DFT results

Compound; Symmetry; Functional; Calculated VBM–CBM gap [eV]
Ba1 Mg1 O4 Si1; P63, no. 173; HSE06; 5.90
Cl2 Hg3 O2; P21/c, no. 14; HSE06; 1.31
Li1 O4 Rb1 W1; Cc, no. 9; DD-r2SCANH with spin-orbit coupling; 8.71
Ge3 Ra1; R-3m, no. 166; r2SCAN; 0.00